First-principles data

Compound	Symmetry	Case	Theory	Result	measured
Pd4Se	P-421c	+1.5% uniaxial strain along [001]	GGA-PBEsol	calculated bandgap 0.00 eV	unstrained Pd4Se (P-421c): band gap = 0 eV (a metal, no gap)
Cd4SSeTe2	Pm, no. 6	-	GGA-PBEsol	volume 30.2 Å3/atom	-
TeS$_2$ (tellurium disulfide)	P4$_3$2$_1$2	-	PET-MAD-S 1.6 (machine-learned potential)	softest optical mode frequency at q = 0 (negative if unstable) 21.76 1/cm	-
Ba2TiSnO6	P4/mmm	+3% biaxial strain in the (001) plane	MACE-MPA-0+D3(BJ) (machine-learned potential)	volume 14.1 Å3/atom	-
TlAlSb$_2$	P$\bar{4}$m2	-	GGA-PBE	bulk elastic modulus 38 GPa	-
ZrO2	P42/nmc	+2% uniaxial strain along [001], other dimensions held	HSE06@PBE	calculated smallest direct gap 6.231 eV	ZrO2 (tetragonal, P42/nmc): smallest direct gap = 5.87 eV (film, nanostructure, 5 nm layers in Al2O3 nanolaminate, Al2O3 absorption subtracted, optical transmission and reflection)
Hf3TiO8	Immm	-	SevenNet-0 (machine-learned potential)	volume 12.2 Å3/atom	-
Hf4SO7	P1	+2% uniaxial strain along [010]	LDA	directionally averaged hole effective mass (harmonic mean) 1.465 m_0; total energy per atom referenced to zero strain 2.459 meV atom⁻¹; applied uniaxial stress (σ > 0 for tension) 3.597 GPa	-